| crystal | space group | theory | result |
|---|---|---|---|
| intermetallic HfCd₂ | Fd-3m, no. 227 | DFT (PBEsol) | ρ 11.06 g/cc; average nearest-neighbor distance 2.936 Å; lattice constant a 7.853 Å; mean bond length between the Cd site and its 6 nearest neighbours 2.776 Å |
| KIn2CSb | P4mm | r2SCAN meta-GGA | ρ 4.733 g/cc; average nearest-neighbor distance 2.590 Å; lattice constant a 4.604 Å; cell parameter along the c axis 6.663 Å; mean bond length between the Sb site and its 4 nearest neighbours 2.952 Å |
| titanium tungsten nitride TiW₃N₂ | Imm2, no. 44 | r2SCAN meta-GGA | ρ 14.47 g/cc; average nearest-neighbor distance 2.116 Å; lattice constant a 4.258 Å; cell length b 4.260 Å; cell parameter along the c axis 7.935 Å; mean bond length between the W site and its 3 nearest neighbours 2.133 Å |
| LaSrAlTiO₆ | F-43m, no. 216 | DFT (PBEsol) | ρ 5.874 g/cc; average nearest-neighbor distance 2.059 Å; lattice constant a 7.659 Å; mean bond length between the Sr site and its 12 nearest neighbours 2.708 Å |